crystal & space group & method & remark & formation energy [eV/atom] \\
\hline
CuNi3Sn2Sb & Cm, monoclinic & HSE06 hybrid DFT & doubtful: it includes the strain energy of another functional's geometry & -0.17 \\